Computed values

Q: What does r2SCAN meta-GGA give for PbSi$_{5}$Ge$_{6}$ (C222)?
A: The computed electronic band gap is 0.42 eV.

Task: estimate the HSE06 hybrid DFT result for Pb3SnS2Se2 (Pmm2).
Answer: computed electronic band gap 0.42 eV

Task: estimate the SCAN result for Sc$_{6}$AlGaO (P4/nmm).
Answer: computed electronic band gap 0.00 eV

Task: estimate the DD-RSH-CAM result for CdI2-type silicon disulfide (strained +6.75% in shear between [0001] and [1$\bar{1}$00]).
Answer: computed electronic band gap 2.39 eV

Task: estimate the rev-vdW-DF2 result for C$_{4}$H$_{6}$Cl$_{10}$Ge$_{4}$ (P$\bar{1}$).
Answer: computed electronic band gap 3.93 eV

Q: What does HSE06 hybrid DFT give for Cs2CdTe2 (Ibam)?
A: The computed electronic band gap is 2.72 eV.

Task: estimate the r2SCAN meta-GGA result for Fe2Ni7 (P-31m).
Answer: computed electronic band gap 0.00 eV

Task: estimate the B1WC result for LuInCl$_{2}$Br$_{4}$ (C2) (keeping the YLuCl$_{2}$Br$_{4}$ lattice).
Answer: computed electronic band gap 3.90 eV

Task: estimate the HSE06 hybrid DFT result for Cd4S3Se (P3m1).
Answer: computed electronic band gap 1.52 eV

Q: What does DFT-LDA give for Tl$_{3}$PoF (Pm$\bar{3}$m)?
A: The computed electronic band gap is 0.00 eV.

Task: estimate the HSE06 hybrid DFT result for ReNi$_{4}$ (I4/m).
Answer: computed electronic band gap 0.00 eV

Task: estimate the HSE06 hybrid DFT result for La$_{6}$P$_{2}$SbAs$_{3}$ (Cm) (keeping the Y$_{6}$P$_{2}$SbAs$_{3}$ lattice).
Answer: computed electronic band gap 0.00 eV

Task: estimate the GLLB-SC result for Si2C3 (C2/m) (+2% uniaxial strain along [100], other dimensions held).
Answer: computed electronic band gap 1.74 eV

Task: estimate the DFT-LDA result for NbAu3Zn2 (P4/mmm).
Answer: computed electronic band gap 0.00 eV

Q: What does DFT-LDA give for Cd$_{3}$Hg$_{2}$Se$_{5}$ (Imm2)?
A: The computed electronic band gap is 0.00 eV.

Task: estimate the TASK result for FeAg$_{2}$CuO$_{4}$ (P2/m).
Answer: computed electronic band gap 0.00 eV

Task: estimate the HSE06 hybrid DFT result for AuGaSTe (Cc).
Answer: computed electronic band gap 2.44 eV

Task: estimate the GW (G0W0 from r²SCAN) result for stannite Cu2HgSiTe4 (I-42m) (at 3 GPa).
Answer: computed electronic band gap 0.74 eV

Q: What does HSE06+D3 give for carbon tetrafluoride phase II?
A: The computed electronic band gap is 11.81 eV.

Task: estimate the r2SCAN meta-GGA result for VPtGa (Cmcm) (-1.5% uniaxial strain parallel to [010]).
Answer: computed electronic band gap 0.00 eV

Task: estimate the DFT-LDA result for Sn6H18F2N2Pd (C2/m) (at 6 GPa).
Answer: computed electronic band gap 1.16 eV

Q: What does r2SCAN meta-GGA give for Fe$_{3}$Ir$_{2}$PdNi$_{6}$ (Pmm2) (+2.4% biaxial strain parallel to (001))?
A: The computed electronic band gap is 0.00 eV.

Task: estimate the HSE06 hybrid DFT result for Hf$_{2}$NbNi$_{4}$Ge$_{4}$ (Immm).
Answer: computed electronic band gap 0.00 eV

Task: estimate the HSE06 hybrid DFT result for ScVTa2O8 (P2) (-1.5% biaxial strain in the (001) plane).
Answer: computed electronic band gap 2.83 eV